{"compound": "otherwise hydrogen-terminated Si(110) surface", "system": "band of the bend of SiH bonded to three Si (the lower in wavenumber of 2 such; 2 modes per cell) at the reacting site after the step Si2H6(g) → SiH3* + SiH3* (at two bonded surface atoms (bare Ge and bare Ge)), computational cell 1.3 nm² in area", "method": "r2SCAN+rVV10", "remark": "not checked against measurements; this method's intensities are noisy on Si and Ge, and weak ones by twofold or more; the product may have lower forms", "out-of-plane IR intensity per cell [km/mol]": 1.7}
{"compound": "α-cristobalite SiO₂(101) slab bearing 4.9 single silanols (≡Si-OH) per square nanometer of surface", "system": "band of the antisymmetric N-C stretch of CH3 bonded to N (mixed with the rock of CH3 bonded to N; the higher in wavenumber of 2 such; one mode per cell) at the reacting site before the step O-Hf(C5H5)(NMe2)2* → O-HfH(C5H5)(NMe2)* + MeN=CH2 (earlier: HfCp(NMe2)3 binds at O-H and loses NMe2 as HNMe2), computational cell 1.6 nm² in area", "method": "DFT (PBEsol)", "remark": "not checked against measurements; rough, from few k-points", "IIR per cell (in-plane, x + y) [km/mol]": 13}